DFT results

Task: estimate the HSE06 at r²SCAN's lattice result for the H–Mn complex (H_{i}–Mn_{Ga}) in hexagonal GaN (C3v-symmetric defect, net charge 0).
Answer: H–N bond length at the defect 1.011 angstrom

Task: estimate the HSE06 at r²SCAN's lattice result for the H–Sc complex (H_{i}–Sc_{Al}) in wurtzite AlN (charge state +1, Cs symmetry).
Answer: H–N bond length at the defect 1.028 angstrom and H···N distance from the defect H atom to the nearest acceptor it points toward 2.14 angstrom

Task: estimate the RPBE at r²SCAN's lattice result for the H–Al complex (H_{i}–Al_{Si}) in β-Si3N4 (C1 geometry, q = 0).
Answer: H–N bond length at the defect 1.069 angstrom and H···N distance from the defect H atom to the nearest acceptor it points toward 1.667 angstrom